{"compound": "organosilicate glass (SiCOH) with one methyl group to each Si (modelled as Si22C22O33H66)", "system": "reaction Si-CH3 + HF → Si-F + CH4 of one molecule with one Si-CH3 bond, at one 1.84 Å bond picked as typical, with the attacked Si bonded to 3 O and 1 C, and the leaving C to 3 H and 1 Si at angles of 110°, 111° and 113° to the bond", "method": "r²SCAN+rVV10", "remark": "the glass is a bond-switching model", "ZPVE contribution to the reactant-complex energy (w.r.t. the infinitely separated molecule and glass) [eV]": 0.08, "transition-state ΔZPE with respect to the free molecule and the bare glass [eV]": -0.01, "ΔE_ZPE for the reaction of the free gas with the empty glass, with the by-product removed to the gas phase [eV]": 0.04}
{"compound": "gas-phase dissociative ionization e⁻ + ZrCl4(py) → ZrCl4 + pyridine⁺ + 2 e⁻", "system": "py: pyridine", "method": "PBE0-D3(BJ)//ωB97X-D3(BJ)", "remark": "not checked against measurements", "0 K thermochemical limit for the reaction [eV]": 9.90}
{"compound": "gas-phase ion-pair formation e⁻ + GaH3(NHMe2) → GaH3⁻ + HNMe2⁺ + e⁻", "method": "CCSD(T)//ωB97X-D3(BJ)", "remark": "not checked against measurements", "0 K thermochemical limit for the reaction [eV]": 9.11}
{"compound": "amorphous In-Ga oxide (In:Ga = 3:1)", "system": "O atom (bonded to 4 In; 3.46 Å from the defect) at interstitial H (charge -1; as a hydroxyl; nearest metals Ga at 2.5 Å, Ga at 2.5 Å, In at 2.5 Å, In at 2.6 Å and In at 2.7 Å)", "method": "r²SCAN", "remark": "such values missed their lab check; a learned potential made the glass; metals trap two of the electrons, and in HSE06 such forms are almost never as stable as charge +1", "electric quadrupole coupling constant C_Q of the O-17 nucleus [MHz]": 4.89, "EFG asymmetry parameter η": 0.65}
{"compound": "clean TiN(100)", "system": "Cl atom (in C3H7Cl2Si; bonded to Si, and to Ti of the surface; one of 2 alike) of reacted Si(nPr)Cl3 (split into C3H7Cl2Si (on Ti) and Cl (on Ti)), at a coverage of 0.86/nm²", "method": "r²SCAN+rVV10", "remark": "other products may be lower", "d(Cl–Si) [angstrom]": 2.23, "r(Cl_ads–Ti_surf) [angstrom]": 2.66, "Δz above the uppermost heavy atom of the adsorbate-free surface [angstrom]": 2.6}
{"compound": "clean Pt(111) surface", "system": "HfCl4 adsorbed on a full inhibitor layer of acetic acid (bound by AcOH → C2H3O2* + ½ H2; 7.2 per nm²), less one molecule per cell,, 1.67 nm² supercell, gas pressure 10 Pa", "method": "transition-state theory on r²SCAN+rVV10", "remark": "not checked against measurements; with estimated vibrations", "lg θeq for molecular adsorption at 250 °C, with no reactions considered": -2.1}
{"compound": "Nb- and N-doped o-ZrO2 (Pca2₁), Nb on 12.5% of cation sites and N on 6.25% of anion sites", "system": "zero external stress, one special quasi-random Zr28Nb4O60N4 cell, domain-wall-free switching with interchange of the spacer and polar layers", "method": "r²SCAN", "remark": "the same calculation in r2SCAN+rVV10 missed its lab check; real films switch at far lower fields", "homogeneous-switching coercive field from the path's steepest slope, forward [MV/cm]": 9.6, "intrinsic switching field from the maximum slope of the energy path, backward [MV/cm]": 6.9}
{"compound": "(101) face of alpha-cristobalite SiO2 carrying 4.9 hydroxyls per square nanometre as single silanols", "system": "O atom (in BCl3HHfO2; bonded to H, B and Hf) of the adsorbed product of the step B-O-H* + HfCl4 → B-O-HfCl3* + HCl (earlier: BCl3 binds at O-H and loses Cl as HCl, then H2O replaces the grafted group's Cl with OH, releasing HCl (twice)), at a coverage of 0.61/nm²", "method": "PBEsol ΔSCF on r²SCAN+rVV10 geometries", "remark": "its lab check passed, but had no case like this; the product may have lower forms", "O 1s core-electron binding energy (CEBE) from the adsorbate-free substrate's vacuum level on a scale anchored to one measured line [eV]": 539.41, "oxygen 1s core-electron binding energy shift (ΔCEBE) from the same level in the substrate [eV]": 1.46}
{"compound": "the gas-phase reaction Al(Me-amd)(CH3)2 → Al(CH3NC(CH3)NCH2)(CH3)2 + H", "system": "Me-amd: N,N'-dimethylacetamidinate", "method": "r²SCAN+rVV10//PBE0-D3(BJ)", "remark": "not checked against measurements", "reaction enthalpy at 298 K [kJ/mol]": 341.9}
{"compound": "surface step Ru(CH3)F4* + H* ⟶ RuF4* + CH4* on RuAl(100) terminated by Al", "method": "rev-vdW-DF2", "remark": "this method puts whole depositions too far uphill", "ΔEr (each adsorbed species calculated separately) [eV]": -0.31}
{"compound": "CoF2* → CoF* + F* on Co(0001)", "method": "r²SCAN+rVV10//rev-vdW-DF2", "remark": "this method puts whole depositions too far uphill", "ΔEr (each adsorbed species calculated separately) [eV]": -0.26}
{"compound": "SiGe (F-43m) with Al on 6.25% of the Si sites (1.5×10²¹ cm⁻³)", "system": "ordered alloy, periodic array of neutral dopants, at the undoped r2SCAN lattice, site symmetry -43m", "method": "r²SCAN", "remark": "not checked against measurements", "⟨dNN⟩ around Al [angstrom]": 2.442, "displacement of the Al atom from its ideal lattice site [angstrom]": 0.00, "mean undoped-host bond length at the substitution site [angstrom]": 2.402}
{"compound": "P at the Σ11 (113)[1-10] symmetric tilt grain boundary in fcc Ir", "system": "substituting for Ir, 1.17 solute atoms per nm²", "method": "LAK + Landauer transport", "remark": "the same calculation in r2SCAN missed its lab check on pure metals' clean boundaries; may not be converged", "solute-induced increase in specific grain boundary resistance [fΩ m²]": 0.078, "area-specific resistance [fΩ m²]": 0.376, "average reflection probability R [%]": 43.0, "Landauer conductance per unit area [×10¹⁵ S/m²]": 1.142}
{"compound": "HfO2", "space_group": "Pca21", "system": "P_O, 4a position, first shell 3 Hf + 1 O at mean distance 2.21 Å, under the most favourable growth conditions, chemical potentials vs the elements: P -0.16 eV, O -4.32 eV", "method": "r²SCAN with HSE06 band edges", "remark": "not checked against measurements", "formation energy at the VBM for charge state +3 [eV]": -4.18, "formation energy at the VBM for charge state +2 [eV]": -1.04, "formation energy at the VBM for charge state +1 [eV]": 1.31, "formation energy at the VBM for charge state 0 [eV]": 4.51, "formation energy at the VBM for charge state -1 [eV]": 7.77, "formation energy for EF in the middle of the band gap [eV]": 4.36}
{"compound": "ZrSiO4 (amorphous)", "system": "one He atom", "method": "transition-state theory on r²SCAN+rVV10", "remark": "this method missed its lab check on average over such films; a learned potential made the glass; uncertain by an order of magnitude or more; a real film may be far more permeable", "log10 permeability in mol/(m s Pa) at 25 °C (dilute-gas limit, median of 5 cells)": -25.4, "log10 permeability in mol/(m s Pa) at 200 °C (dilute-gas limit, median of 5 cells)": -20.9, "log10 permeability in mol/(m s Pa) at 400 °C (dilute-gas limit, median of 5 cells)": -18.6, "log10 permeability in mol/(m s Pa) at 900 °C (dilute-gas limit, median of 5 cells)": -16.3}
{"compound": "zinc blende ZnS", "space_group": "F-43m", "system": "V_S, lowest formation energy configuration for each q", "method": "HSE", "remark": "not checked against measurements", "(+2/0) charge transition level above the VBM at -1.5% hydrostatic volume change [eV]": 1.664, "(+2/0) charge transition level above the VBM at +1.5% hydrostatic volume change [eV]": 1.946, "Ev-referenced +2/0 charge-state transition energy at -2% biaxial strain in the (001) plane, most favourable orientation [eV]": 1.599, "Ev-referenced +2/0 charge-state transition energy at +2% biaxial strain in the (001) plane, most favourable orientation [eV]": 1.869, "(+2/0) charge transition level above the VBM at -1% strain under uniaxial stress along [110], most favorable defect orientation [eV]": 1.718, "(+2/0) charge transition level above the VBM at +1% strain under uniaxial stress along [110], most favorable defect orientation [eV]": 1.813}
{"compound": "GaN (wurtzite), Sc content 25% of all cation sites, Sc in alternate (0001) layers only", "system": "relaxed lattice, Ga36Sc12N48 simulation cell, single ferroelectric domain", "method": "HSE", "remark": "the same calculation in r2SCAN+rVV10 missed its lab check", "piezoelectric charge constant d33 [pm/V]": 5.8, "piezoelectric charge constant d31 [pm/V]": -2.5, "piezoelectric charge constant d15 [pm/V]": -3.8, "thin-film piezoelectric coefficient d33,f along c, substrate-clamped [pm/V]": 3.92}
{"compound": "La-doped monoclinic ZrO2 (P21/c) with La on 6.25% of cation sites and charge-compensating vacancies on 1.56% of O sites", "system": "in-plane cell vectors of the polar phase's (001) plane scaled by +1% biaxial strain, own orientation of lowest energy, one special quasi-random Zr30La2O63 cell", "method": "GGA-PBEsol", "remark": "not checked against measurements", "min(apc, bpc, cpc) [angstrom]": 5.127, "intermediate pseudocubic lattice parameter [angstrom]": 5.265, "largest of the three pseudocubic cell lengths [angstrom]": 5.337}
{"compound": "dissociative ionization of gaseous InH(OH)2 into In(OH)2 + H⁺ + 2 e⁻ by electron impact", "method": "r²SCAN-D4//ωB97X-D3(BJ)", "remark": "not checked against measurements", "0 K thermochemical limit for the reaction [eV]": 16.34}
{"compound": "rock salt GaN with Gd on 8.33% of the cation sites", "system": "stress-free, one quasi-random Ga44Gd4N48 cell", "method": "LDA", "remark": "not checked against measurements", "a-axis lattice constant [angstrom]": 4.266}
{"compound": "amorphous oxide with a metal composition of In:Ga:Zn = 3:1:2", "system": "O atom (bonded to 3 In and 1 Zn; 4.00 Å from the defect) at an O vacancy (charge +2; the missing O was bonded to 2 In and 1 Ga; nearest metals In at 2.2 Å, In at 2.5 Å, Ga at 3.0 Å, Ga at 3.1 Å and In at 3.3 Å)", "method": "LAK on r²SCAN geometries", "remark": "such values missed their lab check; a learned potential made the glass; includes a lasting rearrangement of the glass", "electric quadrupole coupling constant C_Q of the O-17 nucleus [MHz]": 1.77}
{"compound": "ScSi", "space_group": "Cmcm", "system": "scandium–silicon divacancy", "method": "r²SCAN + transition-state theory with r²SCAN vibrations", "remark": "this method missed its lab check on diffusion in compounds; uses lower magnetic states in which it wasn't relaxed", "base-10 logarithm of the c-axis defect diffusivity in cm²/s at 300 °C": -13.8}
{"compound": "oxygen vacancy with incorporated fluorine near the interface between amorphous Al2O3 and the amorphous InGaZnO4 beneath it", "system": "1.2 Å from interface 1 on the amorphous Al2O3 side", "method": "HISS", "remark": "one site in one model; includes a wider rearrangement of the stack; not checked against measurements", "detachment energy of fluorine as a free atom, with the charge state staying at +1 [eV]": 6.30}
{"compound": "TiCl4 adsorbed on fluorinated wurtzite ZnO(10-10), with 11.9 F per nm²", "system": "coverage 0.75 per nm², intact", "method": "r²SCAN+rVV10", "remark": "partly dissociated, with a bond stretched by over 18%; the surface is metastable, as it has a lower form; at best metastable, as a reacted form is lower in r2SCAN+rVV10; a bond of the surface opens", "deformation energy of the substrate [eV]": 3.25, "deformation energy of the adsorbate [eV]": 2.78, "adsorbate-slab interaction energy, excluding deformation energies [eV]": -7.96, "nonlocal dispersion component of E_ads [eV]": -0.73, "adsorption ΔZPE [eV]": 0.03, "maximum harmonic frequency of the adsorbate [cm-1]": 623}
{"compound": "the aqueous equilibrium [TiO(OH)4]²⁻ + C6H6O2 ⇌ [TiO(C6H4O2)(OH)2]²⁻ + 2 H2O", "system": "ligand, in any protonation state: catecholate", "method": "ωB97M-V/SMD//B3LYP-D4 with 12 explicit outer waters plus a DLPNO-CCSD(T) correction found without them", "remark": "not checked against measurements, and ωB97M-V/SMD's mean absolute error on binding constants is 1.8 log units", "logarithmic equilibrium constant log K at 25 °C": 9.2}
{"compound": "C-type Y2O3", "system": "F_i", "method": "r²SCAN with HSE06 band edges", "remark": "a lower state may be missing; the guest may have taken a host atom's site; the host's gap may be too narrow; the carriers probably lie mostly on the host's atoms", "(1+/1-) charge transition level above the VBM [eV]": 1.09, "(1+/1-) charge transition level below the CBM [eV]": 4.56}
{"compound": "Er-substituted polar orthorhombic Hf0.5Zr0.5O2 with Er on 6.25% of cation sites and 1.56% of the O sites vacant to compensate it", "system": "zero external stress, one special quasi-random Hf15Zr15Er2O63 cell, domain-wall-free switching with interchange of the spacer and polar layers", "method": "HSE06 on r²SCAN+rVV10 geometries", "remark": "4f levels left out", "computed VBM–CBM gap (at the transition state) [eV]": 5.22}
{"compound": "bare Mo(110)", "system": "reaction MoOF4 → MoOF3* + F* at a full inhibitor layer of bis(dimethylamino)dimethylsilane (bound by SiMe2(NMe2)2 → SiC6H17N2* + ½ H2; 2.0 per nm²), 1.54 nm² cell, gas at 10 Pa", "method": "transition-state theory on optB88-vdW//r²SCAN+rVV10", "remark": "not checked against measurements; its electronic state is in doubt; the inhibitors move aside, over an unknown barrier; with estimated vibrations", "Arrhenius activation energy of the reaction from the adsorbed state at 400 °C [eV]": 0.30, "log10 of the surface reaction rate constant relative to the adsorbed state, k in s⁻¹, T = 400 °C": 11.0, "log10 kr (reverse reaction, kr in s⁻¹) at 400 °C": 9.6, "lg(rf / s⁻¹) per site, reverse reaction excluded, T = 400 °C": 4.2}
{"compound": "N-doped Ta(110) (one substitutional dopant, site 2.2 Å below the surface)", "system": "N moves off-site on relaxation", "method": "rev-vdW-DF2", "remark": "metastable, as a structure with a displaced host atom lies over 1 eV lower", "N height above the topmost atoms of the clean surface [angstrom]": -1.21, "N displacement from the ideal lattice site [angstrom]": 1.58, "N–Ta nearest-neighbour distance [angstrom]": 2.08, "QTAIM charge of N [e]": -1.59, "max. host atom displacement [angstrom]": 0.46}
{"compound": "Si", "space_group": "Fd-3m", "system": "primary knock-on silicon atom, [0.29 0 -1] recoil in a 144-atom cell at 0 K, 4-fold Si coordination, launched 44° from the vector to a bonded neighbour, initial line of flight passing 1.4 Å from the Si atom 4.3 Å ahead", "method": "r²SCAN molecular dynamics", "remark": "not checked against measurements; may depend on the cell's size, as an interstitial ended nearer an image of its vacancy; may be too low, as the damage wasn't relaxed", "TDE for any surviving defect [eV]": 23.7, "TDE for Frenkel pair production (PKA or any other atom) [eV]": 23.7}
{"compound": "S substituting for Ni at the Σ5 (210)[001] symmetric tilt grain boundary in CsCl-type NiAl", "system": "one solute atom per 0.73 nm²", "method": "r²SCAN", "remark": "not checked against measurements; the host has moments that may be an artifact", "Rice-Wang embrittlement energy per solute atom, signed negative for embrittlers and positive for cohesion enhancers, solute at its lowest-energy site on either fracture surface [eV]": -3.17, "solute-induced change in work of separation, with the solute at its most stable site on either fracture surface [J m⁻²]": -0.69, "energy to transfer the solute from a substitutional site in bulk NiAl to its most stable site on either fracture surface [eV]": -4.66}
{"compound": "H at the Σ5 (001) twist grain boundary in fcc Cu", "system": "one solute atom per 0.64 nm²", "method": "r²SCAN", "remark": "only its sign was checked against measurements", "Rice-Wang embrittlement energy per solute atom, signed negative for embrittlers and positive for cohesion enhancers, solute at its lowest-energy site on either fracture surface [eV]": -0.54, "solute-induced change in work of separation, with the solute at its most stable site on either fracture surface [J m⁻²]": -0.14}